InGaZnO4 in a low-density amorphous state at 4.75 g/cm³, O atom (bonded to 2 In and 1 Zn; 3.81 Å from the defect) at an O vacancy (charge 0; the missing O was bonded to 2 In, 1 Ga and 1 Zn; nearest metals Ga at 2.0 Å, Zn at 2.5 Å, In at 2.6 Å, In at 2.9 Å and Zn at 3.3 Å) | LAK on r2SCAN geometries (remark: such values missed their lab check; a learned potential made the glass) | quadrupole coupling C_Q of ¹⁷O 4.46 MHz
amorphous SiO2 with 4.1×10¹⁴ OH/cm², reaction O-H* + RuO4 → O-RuO3(OH)* at a full inhibitor layer of trimethoxy(phenyl)silane (bound by SiPh(OMe)3 + H* → SiC8H11O2* + CH4O; 2.1 per nm²), less one molecule per cell,, 1.45 nm² cell, gas at 10 Pa | transition-state theory on r2SCAN+rVV10 (remark: not checked against measurements; a lower path may exist; one patch of a glass that a learned potential made; the reference layer relaxed to a lower form; the slab has a lower form; with estimated vibrations) | log10 of the prefactor of the reaction from the adsorbed state in s⁻¹ (250 °C) 11.2 | log10 of the rate constant of the reaction from the adsorbed state in s⁻¹ (250 °C) -1.9